DFT results

When tetragonal ordered Ta0.375Nb0.625 [No. 123] is calculated with DFT (r2SCAN), the ε_2^inter(3 eV) is 20 and the ε_2^inter(5 eV) is 24. When orthorhombic Ti6VRh5 [No. 65] is calculated with DFT (r2SCAN), the modulus of elasticity in shear is 59.3 GPa, the tensile modulus is 162 GPa, the transverse contraction ratio is 0.36, the crystallographic density D_x is 8.07 g cm⁻³, the modulus of hydrostatic compression is 198 GPa and the elastic anisotropy index Aᵁ is 0.23. When tetragonal BaSrIn [No. 107] is calculated with DFT (r2SCAN), the 5p-projected electron count per Ba site in the occupied bands is 6.0, the barium 5p band centre (filled states only, Fermi level at zero) is -14.49 eV, the 5s-projected electron count per In site in the occupied bands is 1.7, the indium 5s band centre (filled states only, Fermi level at zero) is -5.12 eV, the 5p-projected electron count per In site in the occupied bands is 3.0 and the indium 5p band centre (filled states only, Fermi level at zero) is -1.08 eV. When monoclinic Sc5AsS5 [No. 12] is calculated with DFT (r2SCAN), the spectral position of the reflectivity minimum is 720 nm and the R at the reflectance dip is 8 %. When orthorhombic BaBi5 [No. 65] is calculated with r2SCAN+rVV10, the Fermi-level DOS projected onto Ba 5d orbitals (per eV per Ba atom) is 0.33, the Fermi-level DOS projected onto Bi 6s orbitals (per eV per Bi atom) is 0.029 and the Fermi-level DOS projected onto Bi 6p orbitals (per eV per Bi atom) is 0.53. When tetragonal Ba2CuGa3Sn4 [No. 115] is calculated with DFT (r2SCAN), the main component V_zz of the EFG tensor at Ba is -2.27 ×10²¹ V/m², the EFG asymmetry parameter η at the Ba site is 0.32, the abs(C_Q) for Ba is 13.0 MHz, the highest pure quadrupole resonance frequency of barium is 6.60 MHz, the main component V_zz of the EFG tensor at Cu is -1.32 ×10²¹ V/m² and the EFG asymmetry parameter η at the Cu site is 0.00. We ran DFT (r2SCAN) on orthorhombic Sc2HfIr [No. 63] and found that its ε_2^inter(0.5 eV) is 51, its ε_2^inter(0.75 eV) is 43, its ε_2^inter(1 eV) is 39, its ε_2^inter(1.25 eV) is 30, its ε_2^inter(1.5 eV) is 25 and its ε_2^inter(2 eV) is 18. We ran DFT (r2SCAN) on tetragonal HgCd2F6 [No. 136] and found that its main component V_zz of the EFG tensor at Cd is 5.80 ×10²¹ V/m² and its EFG asymmetry parameter η at the Cd site is 0.20. We ran r2SCAN+rVV10 on monoclinic LaAmCl4 [No. 15] and found that its density-of-states mass of conduction electrons is 3.3 m₀, its effective density of states in the conduction band at 300 K is 1.5e+20 cm⁻³, its separation between the lowest conduction band and the next one of the same spin is 0.00 eV, its effective mass of holes is 0.28 m₀, its m*_DOS,h is 2.2 m₀ and its effective density of states for holes at T = 300 K is 8.2e+19 cm⁻³. When Cu3GeCl2F6 [C2/m] is calculated with r2SCAN+U, the average volume of copper atoms by Bader partitioning is 12.2 Å^3, the average volume of germanium atoms by Bader partitioning is 5.5 Å^3, the average volume of chlorine atoms by Bader partitioning is 23.9 Å^3 and the average volume of fluorine atoms by Bader partitioning is 12.9 Å^3. When BaGaF5 [C2/c] is calculated with DFT (r2SCAN), the main component V_zz of the EFG tensor at Ba is -3.62 ×10²¹ V/m², the EFG asymmetry parameter η at the Ba site is 0.03, the abs(C_Q) for Ba is 20.6 MHz, the highest pure quadrupole resonance frequency of barium is 10.3 MHz, the main component V_zz of the EFG tensor at Ga is 9.88 ×10²¹ V/m² and the EFG asymmetry parameter η at the Ga site is 0.73. We ran r2SCAN+U shifted to the HSE06 gap on rhombohedral Fe3CrSn2(PO4)6 [No. 146] and found that its n_o(589 nm) is 1.93 and its refractive index n in the crystallographic c direction at λ = 589 nm is 2.00. When monoclinic Hg4GeS6 [No. 9] is calculated with r2SCAN+rVV10, the average volume of mercury atoms by Bader partitioning is 23.3 Å^3, the average volume of germanium atoms by Bader partitioning is 12.0 Å^3 and the average volume of sulfur atoms by Bader partitioning is 25.8 Å^3. When orthorhombic C2H2BrN3 [No. 61] is calculated with r2SCAN+rVV10, the energy offset between the first and second valence bands is 0.00 eV. When orthorhombic La2AgGa3 [No. 69] is calculated with DFT (r2SCAN), the CIE 1976 lightness is 74, the a* is -1, the CIE b* is 2 and the chroma in the CIE L*a*b* colour space is 3. When tetragonal Zr5Te4 [No. 87] is calculated with DFT (r2SCAN) (remark: metallic, and in good metals electrons carry most of the heat), the Wiedemann–Franz electronic thermal conductivity at 300 K is 8.9 W m⁻¹ K⁻¹, the K/μ is 2.07, the longitudinal wave velocity is 4.12 km s⁻¹, the shear-wave speed c_s is 2.23 km s⁻¹, the average speed of sound is 2.49 km s⁻¹, the Debye temperature is 252 K and the minimum phonon thermal conductivity is 0.55 W m⁻¹ K⁻¹.